## the reaction ZrCl4* + AlI3* → AlClI3* + ZrCl3* on Al-terminated D023-ZrAl3(110)
rev-vdW-DF2 results
remark: a lower path, on which other bonds change too, may exist; a much lower path may exist; further bonds break past the saddle
dTS(Zr-Cl), breaking bond: 4.35 angstrom
d(Cl–Al) at the transition state for the incipient bond: 2.86 angstrom
ν_imag of the transition state (magnitude, slab frozen): 68 cm⁻¹
q_Bader(ads) at the TS: -2.42 e
ΔZPE‡ (forward): -0.02 eV